Q: What does optB88-vdW//rev-vdW-DF2 give for HCHO adsorbed on Si-terminated NiSi2(111) (remark: the same calculation in rev-vdW-DF2 missed its lab check)?
A: The E_ad (negative = bound) is -1.53 eV and the formation energy referenced to gas-phase CH4, H2O and H2 is 0.74 eV.

Task: estimate the CCSD(T)//ωB97X-D3(BJ) result for the gas-phase reaction H2O + cyclo[OSiH2OSiH2] → HOSiH2OSiH2OH (second reactant: a molecular model of a siloxane ring of two Si; surface modeled: silica) (remark: not checked against measurements).
Answer: ΔH‡ (298 K, singlet path, vs. separated reactants) 48.2 kJ mol⁻¹

Q: What does scalar-relativistic r²SCAN give for a free pair of neutral sodium and osmium atoms (lowest electronic state found, classical scattering, repulsive part of the potential, vs. center-of-mass energy) (remark: not checked against measurements)?
A: The diffusion cross-section Q⁽¹⁾ at E = 100 eV is 3.62 Å², the diffusion cross-section Q⁽¹⁾ at E = 300 eV is 2.17 Å², the diffusion cross-section Q⁽¹⁾ at E = 1000 eV is 1.12 Å² and the diffusion cross-section Q⁽¹⁾ at E = 3000 eV is 0.560 Å².

Task: estimate the binary-encounter-Bethe (BEB) theory on Hartree-Fock orbitals with an ωB97M-V threshold result for gaseous Ge(SH)3 (name: tris(sulfanyl)germanium) (remark: not checked against measurements).
Answer: σ_ion (total, electron impact, 10 eV) 0.312 Å², σ_ion (total, electron impact, 12 eV) 1.19 Å², σ_ion (total, electron impact, 15 eV) 3.47 Å², σ_ion (total, electron impact, 20 eV) 7.31 Å², σ_ion (total, electron impact, 30 eV) 11.9 Å² and σ_ion (total, electron impact, 50 eV) 15.0 Å²

Task: estimate the B3LYP-D4/C-PCM result for the first intermediate in the aqueous oxidation of the Si-Si bond of SiH2(OH)-SiH(SiH3)2 (a cluster model of silicon) by H2O2 (3 further explicit waters, etchant at 1 mol/L, multistep oxidation; at this point: adduct).
Answer: silicon–silicon separation along the bond to the leaving group 2.367 angstrom

Task: estimate the RPBE result for NiAl (space group Pm-3m) (under a constant hydrostatic tension of 2 GPa).
Answer: cell length a 2.929 angstrom
In experiments on NiAl (B2, Pm-3m) at ambient pressure, a = 2.887 Å.

Q: What does transition-state theory on optB88-vdW//r²SCAN+rVV10 give for the reaction Ru(tmm)(CO)3 → Ru(tmm)(CO)2* + CO (Ru(tmm)(CO)3 = tricarbonyl(trimethylenemethane)ruthenium) at a full inhibitor layer of butylphosphonic acid (bound by BuPO3H2 + OH* → PC4H10O3* + H2O; 4.5 per nm²), less one molecule per cell, on hydroxylated monoclinic ZrO2(-111), with 4.5 bridging OH per nm² (1.33 nm² cell, gas at 10 Pa) (remark: not checked against measurements; a surface atom is drawn up, over an unknown barrier; from a constrained structure, not a true saddle; the reference layer relaxed to a lower form; with estimated vibrations)?
A: The log10 of the rate constant from the adsorbed state in s⁻¹ at 250 °C is -47.1.

Task: estimate the r²SCAN with semicore states result for an O atom (bonded to 2 In, 1 Ga and 1 Zn at 1.91 to 2.20 Å) in InGaZnO4 quenched into the amorphous state at 3 K ps⁻¹ (sample 4, generated by quenching, no defect introduced) (remark: such values missed their lab check; a learned potential made the glass).
Answer: electric quadrupole coupling constant C_Q of the O-17 nucleus 1.19 MHz

Task: estimate the BEEF-vdW on rescaled rev-vdW-DF2 geometries result for one S dopant at a first-layer Pd lattice site of the Pd(100) slab (S shifts off the site during geometry optimization) (remark: the same calculation in rev-vdW-DF2 missed its lab check on pure metals).
Answer: energy to replace one palladium atom with sulfur, using gaseous H2S minus H2 as the source and solid palladium as the sink -1.18 eV and E_seg (vs. equivalent site 3.9 Å deep, negative when this site is preferred) -1.27 eV

Q: What does r²SCAN+rVV10 with PBEsol's Born charges and ε∞ give for rutile TiO2 with 1 Hf for Ti in 8 formula units ((110) film at -2% biaxial strain, space group C2/m, the ideal rutile cell's axes a ≤ b, single domain at 0 K and fixed strain) (remark: this method missed its lab check; for one orientation of the dopants; seems to include a switch that may be irreversible; undoped rutile TiO2 comes out much too soft)?
A: The through-thickness large-signal dielectric constant κ for a ±1 MV/cm field swing is 244, the P_ind normal to the film (E = 1 MV/cm) is 21.49 μC cm⁻² and the out-of-plane W_st at 1 MV/cm is 8.19 J/cm³.

Q: What does DFT-PBEsol give for polar orthorhombic (Pca21) HfO2 with Sr on 3.12% of the cation sites and compensating vacancies on 1.56% of the O sites (clamped to the polar phase's (001) plane at -3% biaxial strain, in its own lowest orientation, one quasi-random Hf31SrO63 cell) (remark: not checked against measurements)?
A: The shortest pseudocubic lattice parameter is 4.872 angstrom, the intermediate pseudocubic lattice parameter is 5.083 angstrom and the longest cell edge in the pseudocubic setting is 5.298 angstrom.

Task: estimate the LAK on r²SCAN geometries result for an O atom (neighbours Ga at 1.87 Å (which has 4 O), Zn at 1.91 Å (4 O), Ga at 2.01 Å (5 O); 3.15 Å from the defect) at an O vacancy (charge +1; the missing O was bonded to 1 In and 2 Zn; nearest metals Zn at 1.7 Å, Zn at 2.2 Å, In at 2.2 Å, Zn at 2.8 Å and In at 3.2 Å) in non-crystalline In–Ga–Zn oxide with [In]:[Ga]:[Zn] = 1:1:2 (remark: not checked against measurements; a learned potential made the glass; it may ionize in a larger cell; this form is never the stable one in HSE06).
Answer: Fermi contact coupling A_iso of ¹⁷O -31.0 MHz, principal ¹⁷O HFCC (smallest in magnitude) -26.2 MHz, oxygen-17 principal hyperfine parameter A of intermediate magnitude -26.3 MHz and principal ¹⁷O hyperfine coupling constant of largest magnitude -40.4 MHz

Task: estimate the scalar-relativistic r²SCAN result for a free pair of neutral boron and osmium atoms (for the lowest-energy unrestricted determinant found) (remark: spin-contaminated, so the true ground state's may differ).
Answer: net unpaired electron count at an internuclear distance of 1.4 Å 1

Q: What does r²SCAN+rVV10 give for rock-salt MgO ((111) film at -1% biaxial strain, space group R-3m) (remark: not checked against measurements)?
A: The fractional contribution of oxygen to the valence band edge is 0.98, the relative contribution of O orbitals to the CB edge is 0.51 and the relative contribution of Mg orbitals to the CB edge is 0.49.

Task: estimate the DFT (r2SCAN) result for a Zn atom (neighbours O at 1.90, 1.91 and 1.92 Å; nearest metal Zn at 2.92 Å) in amorphous In-Zn oxide (In:Zn = 1:2) (defect-free, quenched sample 2) (remark: not checked against measurements; a learned potential made the glass).
Answer: initial-state contribution to the Zn 1s binding energy shift from the average over Zn atoms in the defect-free film 0.76 eV

Task: estimate the r²SCAN-D4//ωB97X-D3(BJ) result for the gas-phase dissociative electron attachment e⁻ + SeH(OEt) → SeH + OEt⁻ (remark: not checked against measurements).
Answer: thermodynamic threshold (T = 0 K) 0.46 eV

Q: What does DFT (r2SCAN) give for the N–H complex (N_i–H_i) in m-hafnium(IV) oxide (spin magnetic moments of 0 and 1 μB in charge states 0 and -1, respectively) (remark: one charge is never the lowest (negative U); the host also self-traps holes; such energies were too low in their lab check)?
A: The E_em^vert (h⁺ capture, initial q = -1) is 0.39 eV.

Q: What does DFT (r2SCAN) give for an O atom (bonded to 2 In and 1 Ga; 3.08 Å from the defect) at an O vacancy holding two H (charge +2; as one H on metal and a hydroxyl; the missing O was bonded to 2 In, 1 Ga and 1 Zn; nearest metals Ga at 1.9 Å, Zn at 2.4 Å, In at 2.7 Å, In at 3.0 Å and In at 3.7 Å) in amorphous In-Ga-Zn oxide (In:Ga:Zn = 3:2:1) (remark: such values missed their lab check; a learned potential made the glass)?
A: The electric quadrupole coupling constant C_Q of the O-17 nucleus is 5.35 MHz and the η (EFG) is 0.61.

Q: What does rev-vdW-DF2//r²SCAN+rVV10 give for the reaction HCl(g) → HCl(surface, split or whole) on AlN(10-10), with one OH on each top Al and one H on each top N, after adsorbing 2.2 HCl per nm² (surface area of 0.93 nm² per cell) (remark: not checked against measurements; a rebuilt layer, which a real surface needn't reach; the starting surface has a lower form)?
A: The integral reaction energy at this coverage, averaged from zero coverage is -1.04 eV and the mean reaction energy between 1.1 nm⁻² and this coverage is -1.38 eV.

Task: estimate the harmonic transition-state theory on r²SCAN+rVV10//rev-vdW-DF2 result for the reaction N2* → 2 N* on Mo(110) precovered with 23.2 B per nm² (1.12 nm² cell) (remark: the same calculation in rev-vdW-DF2 missed its lab check on clean surfaces' barriers).
Answer: log10(k_1/s⁻¹), forward step, T = 200 °C 11.2, log10(k_1/s⁻¹), forward step, T = 300 °C 11.6, log10(k_1/s⁻¹), forward step, T = 400 °C 11.8, log10 of the site-normalized backward rate constant in s⁻¹ at unit coverages, 300 °C -9.4 and log10 γ at 300 °C, γ = reaction probability per gas-surface collision -3.6

Q: What does DFT (r2SCAN) give for the bound O–vacancy pair, with the vacancy on the Pt site, in platinum dialuminide (space group Fm-3m, No. 225) (oxygen with 3 Al in its first coordination shell) (remark: rough, from a coarse k-mesh)?
A: The relaxation volume ΔV_rel is 0.2 Å³.

Q: What does ωB97M-V/SMD//B3LYP-D4 with no outer waters give for the aqueous [Ga(C6H5O7)(H2O)3] complex (octahedral, singlet, ligand bound by 1 alcohol O and 2 carboxyl O, protonated at carboxyl O; ligand, in any protonation state: citrate)?
A: The HOMO energy level (E_HOMO) is -9.747 eV, the orbital energy of the possibly diffuse LUMO is 0.455 eV, the implicit solvation energy is -358.3 kJ mol⁻¹ and the dipole moment μ is 25.88 D.

Task: estimate the DFT (r2SCAN) result for an O atom (bonded to 1 In and 3 Ga; 3.28 Å from the defect) at an O vacancy (charge +2; the missing O was bonded to 3 In and 1 Ga; nearest metals Ga at 2.0 Å, In at 2.3 Å, In at 2.5 Å, In at 2.7 Å and In at 3.3 Å) in a-InGaO (In:Ga = 1:1) (remark: not checked against measurements; a learned potential made the glass; without the cell's charged background, about 0.2 eV higher per unit of positive charge; with the core hole its sign may differ).
Answer: initial-state contribution to the O 1s binding energy shift from the average over O atoms in the defect-free film 0.29 eV and initial-state contribution to the O 1s binding energy shift, referenced to the same atom with no defect present 0.08 eV

Task: estimate the DFT (r2SCAN) result for an O atom (bonded to 1 In, 1 Ga and 2 Zn; to 1 Ga and 2 Zn without the defect; 3.86 Å from the defect) at interstitial H (charge +1; as a hydroxyl; nearest metals Zn at 2.3 Å, Zn at 2.4 Å, Zn at 2.4 Å, In at 2.5 Å and Zn at 2.6 Å) in amorphous In-Ga-Zn oxide (In:Ga:Zn = 1:1:4) (remark: such values missed their lab check; a learned potential made the glass; includes a lasting rearrangement of the glass).
Answer: electric quadrupole coupling constant C_Q of the O-17 nucleus 3.60 MHz and η (EFG) 0.58